{"formula": "Ba2RuO6", "sg": "#8", "xc": "DFT (r2SCAN)", "remark": "the magnetic order is undecided", "maximum magnetic moment on an individual atom [μ_B]": 0.94, "μ0M [T]": 0.12, "abs((N_↑ − N_↓)/(N_↑ + N_↓)) at EF [%]": 100, "energy gain of the FM state over the most stable alternative spin configuration [meV per magnetic atom]": 4}
{"formula": "Bi2CrS4", "sg": "P21/m", "xc": "r2SCAN+rVV10", "remark": "the magnetic order is undecided", "maximum magnetic moment on an individual atom [μ_B]": 2.79, "μ0M [T]": 0.05, "abs((N_↑ − N_↓)/(N_↑ + N_↓)) at EF [%]": 19, "energy gain of the FM state over the most stable alternative spin configuration [meV per magnetic atom]": 0.0}
{"formula": "MgGeBi2(2 1 1)", "sg": "#122", "xc": "r2SCAN+rVV10", "E_surf [J m⁻²]": 0.53}
{"formula": "ScTa3Fe6Co2", "sg": "#156", "xc": "DFT (r2SCAN)", "calculated bandgap energy [eV]": 0.00}
{"formula": "potassium ferrite", "sg": "#19", "xc": "r2SCAN+U", "compression modulus [GPa]": 58}
{"formula": "SrMn2GaGe(1 0 5)", "sg": "#107", "xc": "DFT (r2SCAN)", "E_surf [J m⁻²]": 1.14}
{"formula": "Mn3TaN4", "sg": "#215", "xc": "DFT (r2SCAN)", "modulus of rigidity (G) [GPa]": 54, "Young's modulus (Y) [GPa]": 142}
{"formula": "Zn2Mn2Nb2O9", "sg": "#165", "xc": "r2SCAN+U", "maximum magnetic moment on an individual atom [μ_B]": 4.18, "μ0M [T]": 0.00, "energy gain of the FM state over the most stable alternative spin configuration [meV per magnetic atom]": -37}
{"formula": "BeAlZrBO6", "sg": "P-1", "xc": "DFT (r2SCAN)", "ρ [g/cm^3]": 4.56, "E_compound − E_competing phases [meV atom⁻¹]": 15, "atomization energy per atom [eV per atom]": 6.82}
{"formula": "Ba4CoS5", "sg": "P21/m", "xc": "hybrid DFT (HSE06)", "calculated bandgap energy [eV]": 2.04}
{"formula": "Mg4Co2Pd5Sb4(1 1 2)", "sg": "#111", "xc": "DFT (r2SCAN)", "E_surf [J m⁻²]": 0.95}
{"formula": "RuSb2O6(1 1 0)", "sg": "#136", "xc": "DFT (r2SCAN)", "vacuum work function [eV]": 5.44}